First-principles data

Compound  Space group  Case  Theory  Superconducting temperature by anisotropic Eliashberg theory in r2SCAN, with any correction for spin-orbit coupling [K]
MoZn3  I4/mmm  spin-orbit: if heavy  anisotropic Eliashberg theory in r2SCAN  0.7
rhombohedral Ni3Si4  R-3m, #166  -  anisotropic Eliashberg theory in r2SCAN  0.9
ScMgNb  P4/nmm  spin-orbit: if heavy  anisotropic Eliashberg theory in r2SCAN  2.8
KNi2Ga9  P-62m  spin-orbit: if heavy  anisotropic Eliashberg theory in r2SCAN  1.3
orthorhombic Nb5In  Cmmm, #65  -  anisotropic Eliashberg theory in r2SCAN  3.5
cubic LiRu2Si  Fm-3m, #225  -  anisotropic Eliashberg theory in r2SCAN  6.4
monoclinic Sc3ZrN3  C2/m, #12  spin-orbit: if heavy  anisotropic Eliashberg theory in r2SCAN  2.2
tetragonal Sc4TiN4  I4/m, #87  -  anisotropic Eliashberg theory in r2SCAN  0.0
SrRuSi2  P21/m  -  anisotropic Eliashberg theory in r2SCAN  0.0
orthorhombic Cu3SeBr2  Imm2, #44  -  anisotropic Eliashberg theory in r2SCAN  0.0
cubic Ti3Al2O  P4132, #213  -  anisotropic Eliashberg theory in r2SCAN  0.1
rhombohedral V3C2  R-3m, #166  spin-orbit: if heavy  anisotropic Eliashberg theory in r2SCAN  0.1